Cu2CdSiTe2Se2 (Fmm2); an optimally tuned hybrid (PBE-based, with a spin-orbit correction); theoretical excess of the least direct gap over the band gap, by the optimally tuned hybrid 0.00 eV